First-principles data

diffusion of the pair of substitutional Cl and a vacancy on N sites along the (10-12) twin boundary in WC-type TaN by DFT-r2SCAN (remark: not checked against measurements; not relaxed in its magnetic state) => E_segr vs the same defect in bulk TaN (<0 = bound) -4.56 eV